When Pm-3m SrMg(100) on P63/mmc YCuO2(11-20) is calculated with r2SCAN+rVV10, the shortest distance across is 2.05 Å and the interface dipole is 1.32 eV.
We ran r2SCAN with HSE06 band edges on Tl3Co on an amorphous zirconia substrate (remark: a learned potential made the glass; doubtful) and found that its hole barrier is 3.87 eV.
We ran r2SCAN+rVV10 with HSE06 band edges on P4/nmm Bi2OS2(001) on R-3m CdCl2(0001) and found that its valence offset (film less substrate) is 3.34 eV and its conduction offset (film less substrate) is -0.580 eV.
When a film of PtCoO2 (0001) (R-3m) on GST (0001) (P-3m1), lattice match 2 is calculated with r2SCAN+rVV10 with HSE06 band edges (remark: this method failed a lab check: a barrier's change between two metals on one substrate), the electron barrier is 0.0646 eV and the hole barrier is 0.268 eV.
When a film of PdCoO2 (0001) (R-3m) on scandium oxysulfide (0001) (P63/mmc), lattice match 2 is calculated with r2SCAN+rVV10 with HSE06 band edges (remark: this method failed a lab check: a barrier's change between two metals on one substrate), the electron barrier is 1.49 eV and the hole barrier is 1.75 eV.
We ran r2SCAN on PbTi on an amorphous alumina substrate (remark: a learned potential made the glass) and found that its work function of the parted electrode is 4.00 eV and its unrelaxed work of separation is 0.679 J/m².
When silver (111) bonded to baddeleyite-type hafnium oxide (001) is calculated with r2SCAN+rVV10 with HSE06 band edges, the electron barrier is 1.62 eV.
When the gallium nitride–amorphous Ba0.6Zr0.4O1.4 interface is calculated with dielectric-dependent PBE0 (remark: a learned potential made the glass), the computed insulator gap is 5.17 eV.